Computed values

ZnTiMoO₆ [No. 113] by r2SCANh → mean atomic volume 10.7 Å^3/atom
CdAu2SnS4 [P2/c] by r2SCAN → formation energy -0.40 eV atom⁻¹
Mo₇Re₄RuAl₂ [No. 123], spin-orbit: if heavy by Ziman's formula (on r2SCAN's electron-phonon coupling, with PBEsol's spin-orbit correction) → temperature coefficient of the phonon-limited resistivity at 300 K (r2SCAN, with any spin-orbit correction) 0.372 % per K
(NO)(AsF6) [R3] by BSE on r2SCAN → X-ray linear dichroism (XLD) at the oxygen K edge 15.31 Mb, BSE depth of the lowest-energy O K-edge XAS peak below the CBM 7.8 eV
Tb₃Al [No. 166] by r2SCAN (remark: 4f levels left out) → theoretical E_gap 0.00 eV
K₄Ca₄Mn₈Sn₃Sb₅ [No. 99], (001) surface by r2SCAN → surface energy γ 0.12 J/m²
Fe₂NiBe₂Ga [No. 123] by PBEsol → electrical resistivity due to phonon scattering at 300 K along the least resistive direction 28.89 μΩ-cm, absolute value of the average spin polarisation of the phonon-limited current 0.00 %, maximum current spin polarization in any direction (electron–phonon scattering only) 0.00 %
NdSi₃O [No. 164] by r2SCAN+rVV10 (remark: 4f moments left out) → magnetic moment 0.00 μB/atom
Nb4C3 [R-3m] by r2SCAN → mean atomic volume 12.5 Å^3/atom
Ag₂CoIO₆ [No. 146] by r2SCAN+U → rigidity modulus 22 GPa, Young's modulus (Y) 63 GPa
Fe₆Ge₁₆Si₃ [No. 166] by r2SCAN → mean atomic volume 18.7 Å^3/atom
NbTcB₃ [No. 63] by r2SCAN → formation energy -0.63 eV atom⁻¹
ordered WSe₁.₅S₀.₅ [No. 160] by r2SCAN+rVV10 → bulk elastic modulus 54 GPa
SrCaLuInTe₄ [No. 10], temperature: 300 by Boltzmann equation in PET-MAD, on a structure that the potential relaxed and DFT didn't → off-diagonal share of the lattice thermal conductivity at 300 K in an MLIP-based BTE calculation 11.62 %, relative weight of the four-phonon channel in the scattering of phonons that carry heat, from MLIP-based Boltzmann transport at 300 K 16.4 %, phonon mean free path at 50% cumulative lattice thermal conductivity at 300 K (BTE, machine-learning potential) 9.1 nm, κ_lat (a axis, 300 K, MLIP-BTE) 1.32 W/m-K, BTE-calculated LTC along the b axis at 300 K using a machine-learning force field (MLFF) 1.42 W/m-K, MLIP-based BTE lattice thermal conductivity along c at 300 K 1.21 W/m-K
PtSiS [No. 61] by Boltzmann equation in the hybrid HSE06 → wave-like tunneling fraction of κL at 300 K from the Boltzmann transport equation with HSE06 0.30 %, highest-to-lowest directional ratio of lattice thermal conductivity κl at 300 K obtained by solving the BTE with HSE06 2.09, LTC in the most thermally resistive direction at 300 K from the phonon Boltzmann equation at the HSE06 level 21.10 W/m-K, avg. phonon linewidth/frequency (300 K, BTE, HSE06) 0.24 %, orientation-averaged phonon thermal conductivity at 300 K calculated with the HSE06 hybrid functional 34.7 W/m-K
La₂HfTiO₇ [No. 46] by r2SCAN → ε∞ 4.73, wavenumber of the lowest optical phonon at the Γ point 5 cm⁻¹, highest zone-centre vibrational frequency including the LO shift 764 cm⁻¹, average frequency ω_avg of the polar lattice vibrations 149 cm⁻¹